DFT results

- wurtzite GaN (P63mc), In on Ga's site next to Mn on Ga's site, charge +2, spin 1, about C1 symmetry, nucleus: N with 1 Mn at 1.82 Å and 3 Ga at 2.04 Å, 1.82 Å from the atom with the most spin, mean of 2 alike: r2SCAN on HSE06 geometries (remark: in a test radical the isotropic part was over 25% off the all-electron value) isotropic ¹⁴N hyperfine coupling a -1.21 MHz, axial ¹⁴N hyperfine coupling b (A∥ = a + 2b) -1.64 MHz
- β-silicon nitride, Si–Ti complex (Si_N–Ti_Si), charge +2, spin 3/2, on the N site with 3 Si at a mean 1.74 Å, about Cs symmetry, nucleus: N with 3 Si at 1.74 to 1.76 Å and 1 Ti at 2.75 Å, 2.75 Å from the atom with the most spin, mean of 2 alike: HSE06 (remark: the ground state is unsure) isotropic ¹⁴N hyperfine coupling a 5.11 MHz, axial ¹⁴N hyperfine coupling b (A∥ = a + 2b) 0.63 MHz, quadrupole coupling eQVzz/h of ¹⁴N -1.79 MHz, field-gradient asymmetry η 0.20, net spin on the atom (in its Voronoi cell) 0.042 electrons, net s spin on the atom (in its PAW sphere) 0.005 electrons
- wurtzite aluminum nitride (P6₃mc), Hf–vacancy complex (Hf_Al–v_Al), charge 0, spin 1, about Cs symmetry, nucleus: N with 4 Al at 1.89 to 1.90 Å, 2.9 Å from the atom with the most spin, mean of 2 alike: r2SCAN on HSE06 geometries (remark: in a test radical the isotropic part was over 25% off the all-electron value) isotropic ¹⁴N hyperfine coupling a 2.45 MHz, axial ¹⁴N hyperfine coupling b (A∥ = a + 2b) 1.25 MHz
- h-boron nitride (P6₃/mmc), Be–Be complex (Be_B–Be_B), at the measured lattice, charge -1, spin 1/2, about C2 symmetry, nucleus: N with 2 B at 1.41 Å and 1 Be at 1.56 Å, 2.59 Å from the atom with the most spin, mean of 2 alike: HSE06 isotropic ¹⁴N hyperfine coupling a 6.19 MHz, axial ¹⁴N hyperfine coupling b (A∥ = a + 2b) 2.64 MHz, quadrupole coupling eQVzz/h of ¹⁴N -1.87 MHz, field-gradient asymmetry η 0.34, net spin on the atom (in its Voronoi cell) 0.043 electrons, net s spin on the atom (in its PAW sphere) 0.003 electrons